First-principles data

Within DFT-PBEsol, TaAu (Cmme, #67) (at 10 GPa) is found to have a density of states within about 0.2 eV of the Fermi level of 0.674 states/eV per atom and a mean Fermi velocity of 4.984 10⁵ m/s. Within r²SCAN+rVV10, Ru4SnN2O (P-6m2, #187) is found to have a density of states within about 0.2 eV of the Fermi level of 0.844 states/eV per atom. fcc Pd (+3.6% uniaxial strain along [110]) was studied in AM05, where its density of states within about 0.2 eV of the Fermi level equals 2.133 states/eV per atom, its mean Fermi velocity equals 3.045 10⁵ m/s, its Drude plasma energy (mean over directions) equals 7.570 eV, its resistivity times mean free path, ρλ (mean over directions) equals 3.995 10⁻¹⁶ Ω m², its energy relative to the unstrained cell equals 6.798 meV/atom and its uniaxial stress, positive in tension equals 3.568 GPa. Measurements on unstrained Pd (Fm-3m) find a plasma energy of 5.67 eV (from infrared Drude fit, optical). Within v2-sregTM, Si4C3Ge (Pmm2) is found to have a density of states within about 0.2 eV of the Fermi level of 0.102 states/eV per atom. Within DFT (LDA), Cu3ZnGa2 (P4/mmm, #123) is found to have a density of states within about 0.2 eV of the Fermi level of 0.230 states/eV per atom. Within DFT-r2SCAN, Mo4Ru (I4/m, #87) is found to have a density of states within about 0.2 eV of the Fermi level of 0.909 states/eV per atom, a Drude plasma energy (mean over directions) of 6.223 eV, a Drude plasma energy (in the basal plane) of 5.887 eV, a Drude plasma energy (along c) of 6.847 eV, a resistivity times mean free path, ρλ (mean over directions) of 6.715 10⁻¹⁶ Ω m² and a resistivity times mean free path, ρλ (in the basal plane) of 7.532 10⁻¹⁶ Ω m². Within DFT-HSE06, NiAs-type SnCu is found to have a density of states within about 0.2 eV of the Fermi level of 0.264 states/eV per atom and a mean Fermi velocity of 13.72 10⁵ m/s. Within LDA (VWN), WFe3Si2 (P4/mmm, #123) (+1.5% uniaxial strain along [100]) is found to have a density of states within about 0.2 eV of the Fermi level of 0.524 states/eV per atom.